## GeNi3PtSi3 (Pm, monoclinic)
r2SCAN meta-GGA results
mean density of states in a window of roughly ±0.2 eV centred on EF: 0.287 states/eV per atom